* MAX-phase Nb2GaC, V_C^0 defect, supercell size: 32 atoms: GGA-PBE mean outward displacement of first-shell atoms from the defect site -0.009 Å, max. displacement of host atoms 0.031 Å